{"formula": "Ag₈B₈O₃₁PoZn₁₆", "sg": "Cm", "case": "spin-restricted", "xc": "r²SCANh", "mass density [g/cm3]": 6.53}
{"formula": "MgAl28O42", "sg": "P1", "case": "no spin", "xc": "r2SCAN meta-GGA", "mass density [g/cm3]": 3.91, "atomisation energy per atom [eV atom⁻¹]": 6.25}
{"formula": "GeMoSi", "sg": "I4mm", "xc": "r2SCAN meta-GGA", "mass density [g/cm3]": 7.67, "formation energy with respect to competing phases [meV per atom]": 58, "atomisation energy per atom [eV atom⁻¹]": 4.98, "DOS at the Fermi level [per eV per atom]": 0.07}
{"formula": "Mg2Ir5ZnB2", "sg": "P4/mbm", "xc": "r2SCAN meta-GGA", "mass density [g/cm3]": 14.15, "formation energy with respect to competing phases [meV per atom]": -56, "atomisation energy per atom [eV atom⁻¹]": 5.79, "DOS at the Fermi level [per eV per atom]": 0.30}
{"formula": "Tl2ZnSnTe4", "sg": "I-42m", "xc": "r²SCAN+rVV10", "mass density [g/cm3]": 7.26, "formation energy with respect to competing phases [meV per atom]": -3, "atomisation energy per atom [eV atom⁻¹]": 2.86}
{"formula": "Ga₂Li₂Se₃Te", "sg": "C2", "xc": "r2SCAN meta-GGA", "mass density [g/cm3]": 4.32, "formation energy with respect to competing phases [meV per atom]": 9, "atomisation energy per atom [eV atom⁻¹]": 3.31}
{"formula": "MoCrC", "sg": "P21/c", "xc": "r2SCAN meta-GGA", "mass density [g/cm3]": 7.68, "formation energy with respect to competing phases [meV per atom]": 66, "atomisation energy per atom [eV atom⁻¹]": 5.62, "DOS at the Fermi level [per eV per atom]": 0.64}
{"formula": "Cl₅Cs₂In", "sg": "Pnma", "xc": "r²SCAN+rVV10", "mass density [g/cm3]": 3.72, "formation energy with respect to competing phases [meV per atom]": 3, "atomisation energy per atom [eV atom⁻¹]": 3.34}
{"formula": "Ba3Co(CN)3", "sg": "P63/m", "xc": "r²SCAN+rVV10", "mass density [g/cm3]": 4.50, "formation energy with respect to competing phases [meV per atom]": -124, "atomisation energy per atom [eV atom⁻¹]": 5.68}
{"formula": "MgNi₂Sb", "sg": "Fm3̄m", "xc": "r2SCAN meta-GGA", "mass density [g/cm3]": 7.67, "formation energy with respect to competing phases [meV per atom]": 127, "atomisation energy per atom [eV atom⁻¹]": 3.59, "DOS at the Fermi level [per eV per atom]": 0.39}
{"formula": "Cd₉Mg₂Sr", "sg": "I4₁/amd", "xc": "DFT (PBEsol)", "mass density [g/cm3]": 7.12, "formation energy with respect to competing phases [meV per atom]": -4, "DOS at the Fermi level [per eV per atom]": 0.26}
{"formula": "Li₄SiZn", "sg": "P6/mmm", "xc": "r2SCAN meta-GGA", "mass density [g/cm3]": 2.38, "formation energy with respect to competing phases [meV per atom]": 35, "atomisation energy per atom [eV atom⁻¹]": 2.30, "DOS at the Fermi level [per eV per atom]": 0.16}
{"formula": "Sr2LuIrO6", "sg": "P21/c", "xc": "r2SCAN meta-GGA", "mass density [g/cm3]": 7.92, "formation energy with respect to competing phases [meV per atom]": -36, "atomisation energy per atom [eV atom⁻¹]": 5.83, "DOS at the Fermi level [per eV per atom]": 0.32}
{"formula": "KNiO₄Sb", "sg": "Cm", "xc": "r²SCAN+U", "mass density [g/cm3]": 4.66, "formation energy with respect to competing phases [meV per atom]": 38}
{"formula": "Hg₂Mg₃Se₅", "sg": "I4̄m2", "xc": "r2SCAN meta-GGA", "mass density [g/cm3]": 5.24, "formation energy with respect to competing phases [meV per atom]": 13, "atomisation energy per atom [eV atom⁻¹]": 2.84}
{"formula": "lithium calcium aluminum fluoride (LiCAF)", "xc": "r²SCAN+rVV10", "mass density [g/cm3]": 3.04, "formation energy with respect to competing phases [meV per atom]": -15, "atomisation energy per atom [eV atom⁻¹]": 5.33, "lab value": "density 2.99 g/cm³ (trigonal, 300 K)"}